anatase-type TiO₂ doped with 1 Ti-site Sr and 2 O-site F per 8 formula units (energetically preferred among sampled configurations, mechanically free) was studied in LDA (remark: the same calculation in r2SCAN+rVV10 missed its lab check; these methods wrongly put other TiO2 phases below rutile), where its total energy with respect to the rutile phase equals -130.5 meV per formula unit.

TiO₂ (α-PbO₂ prototype, 16 f.u.) with 1 N-for-O and 1 F-for-O substitutions (energetically preferred among sampled configurations, mechanically free) was studied in HSE06 on r2SCAN+rVV10 geometries (remark: the same calculation in r2SCAN+rVV10 missed its lab check; these methods wrongly put other TiO2 phases below rutile; the α-PbO2-type cell's phonons weren't tested), where its total energy with respect to the rutile phase equals 0.0 meV per formula unit.

TiO₂ (α-PbO₂ prototype, 8 f.u.) with 1 La-for-Ti and 1 Ta-for-Ti substitutions (energetically preferred among sampled configurations, mechanically free) was studied in LDA (remark: the same calculation in r2SCAN+rVV10 missed its lab check; the rutile cell is partly reconstructed; the α-PbO2-type cell is partly reconstructed; these methods wrongly put other TiO2 phases below rutile; the α-PbO2-type cell's phonons weren't tested), where its total energy with respect to the rutile phase equals -174.8 meV per formula unit.

Within PBEsol, brookite TiO2 with 1 Ce for Ti in 8 formula units (stress-free) (remark: the same calculation in r2SCAN+rVV10 missed its lab check; these methods wrongly put other TiO2 phases below rutile; the brookite cell's phonons weren't tested) is found to have a total energy with respect to the rutile phase of -60.7 meV per formula unit.

Within LDA, brookite TiO2 with 1 Hf for Ti in 8 formula units (stress-free) (remark: the same calculation in r2SCAN+rVV10 missed its lab check; these methods wrongly put other TiO2 phases below rutile; the brookite cell's phonons weren't tested) is found to have a total energy with respect to the rutile phase of -37.5 meV per formula unit.

Within HSE06 on r2SCAN+rVV10 geometries, brookite TiO2 with 4 Al for Ti and 4 Sb for Ti in 8 formula units (energetically preferred among sampled configurations, mechanically free) (remark: the same calculation in r2SCAN+rVV10 missed its lab check; these methods wrongly put other TiO2 phases below rutile; the brookite cell's phonons weren't tested) is found to have a total energy with respect to the rutile phase of 115.5 meV per formula unit.

baddeleyite-type TiO2 with 3 Hf for Ti in 8 formula units (single quasirandom configuration, fully relaxed at zero pressure) was studied in r2SCAN+rVV10 (remark: not checked against measurements; these methods wrongly put other TiO2 phases below rutile; the baddeleyite-type cell's phonons weren't tested), where its total energy with respect to the rutile phase equals -13.2 meV per formula unit.

α-PbO2-type TiO2 with 1 Zn for Ti and 2 Sb for Ti in 8 formula units (lowest arrangement found, stress-free) was studied in PBEsol (remark: the same calculation in r2SCAN+rVV10 missed its lab check; these methods wrongly put other TiO2 phases below rutile; the α-PbO2-type cell's phonons weren't tested), where its total energy with respect to the rutile phase equals -20.3 meV per formula unit.

an anatase TiO₂ supercell of 8 formula units with 2 Ti replaced by Nd and 1 O vacancy (energetically preferred among sampled configurations, mechanically free) was studied in LDA (remark: the same calculation in r2SCAN+rVV10 missed its lab check; the rutile cell is partly reconstructed; the anatase cell is probably only metastable; the anatase cell is partly reconstructed; these methods wrongly put other TiO2 phases below rutile), where its total energy with respect to the rutile phase equals -117.8 meV per formula unit.

Within HSE06 on r2SCAN+rVV10 geometries, anatase TiO₂ with 3 Ti replaced by Si in a supercell of 8 formula units (single quasirandom configuration, fully relaxed at zero pressure) (remark: the same calculation in r2SCAN+rVV10 missed its lab check; these methods wrongly put other TiO2 phases below rutile) is found to have a total energy with respect to the rutile phase of -18.2 meV per formula unit.

Within LDA, anatase-type TiO₂ doped with 1 Ti-site Be and 2 O-site F per 8 formula units (energetically preferred among sampled configurations, mechanically free) (remark: the same calculation in r2SCAN+rVV10 missed its lab check; these methods wrongly put other TiO2 phases below rutile) is found to have a total energy with respect to the rutile phase of 11.5 meV per formula unit.

anatase-type TiO₂ doped with 1 Ti-site P and 1 O-site N per 8 formula units (energetically preferred among sampled configurations, mechanically free) was studied in PBEsol (remark: the same calculation in r2SCAN+rVV10 missed its lab check; these methods wrongly put other TiO2 phases below rutile), where its total energy with respect to the rutile phase equals -84.4 meV per formula unit.

an anatase TiO₂ supercell of 12 formula units with 2 Ti replaced by Sc and 1 O vacancy (energetically preferred among sampled configurations, mechanically free) was studied in HSE06 on r2SCAN+rVV10 geometries (remark: the same calculation in r2SCAN+rVV10 missed its lab check; the rutile cell can't hold a distortion that may lower it; these methods wrongly put other TiO2 phases below rutile), where its total energy with respect to the rutile phase equals -108.4 meV per formula unit.

Y-doped anatase TiO₂ with 2 Y on the Ti sublattice and 2 H at interstitial sites per 8 f.u. (energetically preferred among sampled configurations, mechanically free) was studied in LDA (remark: the same calculation in r2SCAN+rVV10 missed its lab check; the anatase cell is partly reconstructed; these methods wrongly put other TiO2 phases below rutile), where its total energy with respect to the rutile phase equals -90.6 meV per formula unit.

Within r2SCAN+rVV10, anatase TiO2 with 1 Y for Ti and 1 Sb for Ti in 8 formula units (lowest arrangement found, stress-free) (remark: this method missed its lab check; these methods wrongly put other TiO2 phases below rutile) is found to have a total energy with respect to the rutile phase of 34.5 meV per formula unit.

anatase-phase TiO₂ in which 1 Nd and 1 Ta replace Ti atoms in a cell of 8 formula units (energetically preferred among sampled configurations, mechanically free) was studied in LDA (remark: the same calculation in r2SCAN+rVV10 missed its lab check; functionals give different forms of the rutile cell; these methods wrongly put other TiO2 phases below rutile), where its total energy with respect to the rutile phase equals -80.5 meV per formula unit.

Within HSE06 on r2SCAN+rVV10 geometries, α-PbO₂-type TiO₂ with 2 Nd substituted for Ti and 1 O vacancy per 16 formula units (energetically preferred among sampled configurations, mechanically free) (remark: the same calculation in r2SCAN+rVV10 missed its lab check; the rutile cell is partly reconstructed; the rutile cell can't hold a distortion that may lower it; the α-PbO2-type cell is partly reconstructed; these methods wrongly put other TiO2 phases below rutile; the α-PbO2-type cell's phonons weren't tested) is found to have a total energy with respect to the rutile phase of -78.2 meV per formula unit.

Within r2SCAN+rVV10, an anatase TiO₂ supercell of 8 formula units with 4 Ti replaced by In and 2 O vacancies (energetically preferred among sampled configurations, mechanically free) (remark: this method missed its lab check; the rutile cell is probably only metastable; the anatase cell is partly reconstructed; these methods wrongly put other TiO2 phases below rutile) is found to have a total energy with respect to the rutile phase of -277.1 meV per formula unit.

Within PBEsol, an anatase TiO₂ supercell of 12 formula units containing 3 substitutional Sc (Ti site) and 1 interstitial Sc (energetically preferred among sampled configurations, mechanically free) (remark: the same calculation in r2SCAN+rVV10 missed its lab check; the rutile cell can't hold a distortion that may lower it; these methods wrongly put other TiO2 phases below rutile) is found to have a total energy with respect to the rutile phase of -97.4 meV per formula unit.

TiO₂ (α-PbO₂ prototype, 8 f.u.) with 4 In-for-Ti and 4 Sb-for-Ti substitutions (energetically preferred among sampled configurations, mechanically free) was studied in LDA (remark: the same calculation in r2SCAN+rVV10 missed its lab check; these methods wrongly put other TiO2 phases below rutile; the α-PbO2-type cell's phonons weren't tested), where its total energy with respect to the rutile phase equals -15.6 meV per formula unit.

Within LDA, anatase-phase TiO₂ in which 1 Ba and 2 Ta replace Ti atoms in a cell of 8 formula units (energetically preferred among sampled configurations, mechanically free) (remark: the same calculation in r2SCAN+rVV10 missed its lab check; the rutile cell is probably only metastable; the rutile cell is partly reconstructed; these methods wrongly put other TiO2 phases below rutile) is found to have a total energy with respect to the rutile phase of -147.2 meV per formula unit.

anatase-phase TiO₂ in which 1 Pb and 2 Ta replace Ti atoms in a cell of 8 formula units (energetically preferred among sampled configurations, mechanically free) was studied in LDA (remark: the same calculation in r2SCAN+rVV10 missed its lab check; these methods wrongly put other TiO2 phases below rutile), where its total energy with respect to the rutile phase equals -119.8 meV per formula unit.

brookite TiO₂ with 2 substitutional Y_Ti and 1 V_O in 8 formula units (energetically preferred among sampled configurations, mechanically free) was studied in r2SCAN+rVV10 (remark: this method missed its lab check; the brookite cell is partly reconstructed; these methods wrongly put other TiO2 phases below rutile; the brookite cell's phonons weren't tested), where its total energy with respect to the rutile phase equals -159.7 meV per formula unit.

anatase-type TiO₂ doped with 1 Ti-site Ca and 2 O-site F per 8 formula units (energetically preferred among sampled configurations, mechanically free) was studied in PBEsol (remark: the same calculation in r2SCAN+rVV10 missed its lab check; these methods wrongly put other TiO2 phases below rutile), where its total energy with respect to the rutile phase equals -79.1 meV per formula unit.